DFT results

yttrium indium uranium selenide (Y3In3USe8) (R-3m, no. 166) was studied in r²SCAN+rVV10 shifted to the HSE06 gap, where its n⊥c (λ = 589 nm) equals 2.92 and its nc(589 nm) equals 3.01.

Within r²SCAN+rVV10 shifted to the HSE06 gap, C34H26 (P-1) is found to have a refractive index at 589 nm for light polarized at 36° to b of 1.70, a n (λ = 589 nm, E at 23° to c) of 2.07 and a refractive index n at 32° from [100] (λ = 589 nm) of 2.88.

Within r²SCAN+rVV10 shifted to the HSE06 gap, Rb3VO2S2 (Fmm2, no. 42) is found to have a refractive index na at 589 nm of 1.87, a RI at 589 nm (along b) of 2.10 and a nc(589 nm) of 1.95.

Within r²SCAN+rVV10 shifted to the HSE06 gap, PdPBr3 (C2/m, no. 12) is found to have a refractive index nearly perpendicular to (100) at a wavelength of 589 nm of 2.17, a RI at 589 nm (along b) of 2.36 and a n (λ = 589 nm, E at 8° to c) of 2.56.

Within r²SCAN shifted to the HSE06 gap, lithium silver tin chloride (LiAgSnCl6) (P-31c, no. 163) is found to have a n⊥c (λ = 589 nm) of 1.95 and a nc(589 nm) of 1.96.

C32H28Co3N6O10 (P-1, no. 2) was studied in r²SCAN+rVV10 shifted to the HSE06 gap, where its n (λ = 589 nm, E at 20° to c) equals 1.66, its refractive index n at 26° from [100] (λ = 589 nm) equals 1.73 and its refractive index at 589 nm for light polarized at 41° to b equals 1.91.

Within r²SCAN shifted to the HSE06 gap, perovskite PrRuO3 is found to have a refractive index na at 589 nm of 2.79, a RI at 589 nm (along b) of 2.14 and a nc(589 nm) of 2.95.

meridianiite (MgSO4·11H2O) was studied in r²SCAN+rVV10 shifted to the HSE06 gap, where its refractive index at 589 nm for light polarized at 38° to b equals 1.43, its refractive index n at 3° from [100] (λ = 589 nm) equals 1.45 and its n (λ = 589 nm, E at 23° to c) equals 1.45.

Within r²SCAN+U shifted to the HSE06 gap, LiVMoO4Cl (P2_1/m, no. 11) is found to have a refractive index n at 8° from [100] (λ = 589 nm) of 2.14, a refractive index (589 nm, nearly ⊥ ab plane) of 3.01 and a RI at 589 nm (along b) of 3.45.

C8H20N6O4S2 (P-1, no. 2) was studied in r²SCAN+rVV10 shifted to the HSE06 gap, where its refractive index n at 49° from [100] (λ = 589 nm) equals 1.62, its refractive index n at 41° from [100] (λ = 589 nm) equals 1.68 and its refractive index at 589 nm for light polarized at 32° to b equals 1.91.

Within r²SCAN shifted to the HSE06 gap, TlSc(SeO4)2 (C2/m, no. 12) is found to have a RI at 589 nm (along b) of 1.77, a refractive index nearly perpendicular to (100) at a wavelength of 589 nm of 1.78 and a n (λ = 589 nm, E at 4° to c) of 1.81.

TlCr(SO4)2 (P-3, no. 147) was studied in r²SCAN+U shifted to the HSE06 gap, where its n⊥c (λ = 589 nm) equals 1.78 and its nc(589 nm) equals 1.79.

CsHoGeSe3 (P2_1/m, no. 11) was studied in r²SCAN+rVV10 shifted to the HSE06 gap, where its n (λ = 589 nm, E at 20° to c) equals 2.53, its refractive index n at 42° from [100] (λ = 589 nm) equals 2.65 and its RI at 589 nm (along b) equals 3.79.

Within r²SCAN+rVV10 shifted to the HSE06 gap, CsMg4SbP2 (P4/mmm, no. 123) is found to have a n⊥c (λ = 589 nm) of 2.92 and a nc(589 nm) of 2.94.

KTiI3 (P1) was studied in r²SCAN+U+rVV10 shifted to the HSE06 gap, where its refractive index n for 589 nm light polarised nearly perpendicular to (010) equals 2.01, its n (λ = 589 nm, E at 4° to c) equals 2.02 and its refractive index na at 589 nm equals 2.07.

Within r²SCAN shifted to the HSE06 gap, potassium zinc platinum oxide (K2ZnPt2O6) (C2/m, no. 12) is found to have a refractive index at 589 nm normal to the ab plane of 1.98, a refractive index na at 589 nm of 2.30 and a RI at 589 nm (along b) of 2.30.